| Formula | Space group | Method | Result |
|---|---|---|---|
| (110) BeO2Zn surface | Pmc21 | r2SCAN | ionization potential 6.21 eV |
| Mn32Co31 | Im-3m | r2SCAN | density 8.16 g/cm³; energy above competing phases 112 meV/atom; cohesive energy 4.04 eV/atom; states at Fermi level 0.86 per eV per atom |